Simulation summary

Task: estimate the optB88-vdW on rev-vdW-DF2 geometries result for an ordered monolayer of the carboxylic acid C3H6O2 (R-COOH → RCOO* + ½ H2, R = ethyl) on clean copper (100) surface (2-molecule cell, 4.51 molecules/nm²) (remark: not checked against measurements).
Answer: reaction energy per molecule relative to the uncoated surface and gas-phase molecules (negative = favorable) -1.24 eV